Computed values

HfZr2Rh6Ga3 (space group Immm), at 2.5 GPa; DFT-PBEsol; volume: 15.0 Å³/atom
Al4SrO7 (space group C2/c, no. 15), -2% uniaxial deformation along [010]; rigid-ion Morse (force field); strain-induced change in total energy: 2.037 meV per atom; uniaxial stress σ (positive in tension): -2.575 GPa
Ag3Au2Mg3 (space group P-62m, no. 189); AM05; calculated energy gap: 0.00 eV
BiAgLi2Br6 (space group R3, no. 146); r2SCAN+D3(BJ) (remark: doubtful: it includes the strain energy of another functional's geometry); E_f: -1.28 eV atom⁻¹
ZnIrTaMg (space group F-43m, no. 216); optPBE-vdW; calculated energy gap: 0.00 eV
AlAg2Sr (space group R3m, no. 160); DFT-PBEsol; B_0: 45 GPa
SiGe (space group P-6m2); GLLB-SC; calculated lowest direct band-gap energy E_dir: 0.895 eV
Ca2SeS2 (space group C2/m, no. 12); DFT-PBEsol (remark: doubtful); effective mass of electrons: 0.31 m_0